Calculated properties

Compound	Space group	Case	Method	Result
MoPt2-type VPt2(010)	-	thickness t = 9.6 Å	r²SCAN	work function 4.80 eV
NaSbSeTe(11-20)	#160	thickness t = 6.3 Å	GGA-PBEsol	ionization energy 4.62 eV
ordered Mg0.5Cd0.5Te	#156	Sb substitutional on Mg, 1 of 9 replaced	GGA-PBEsol	lattice constant a 4.594 Å; lattice constant c 7.530 Å; mean distance from the doped site to its 4 nearest neighbours 3.013 Å; change in volume per atom 1.698 %
MnP-type VAs(001)	-	thickness t = 9.4 Å	PET-OMAD-S (machine-learned potential)	surface energy 1.84 J/m²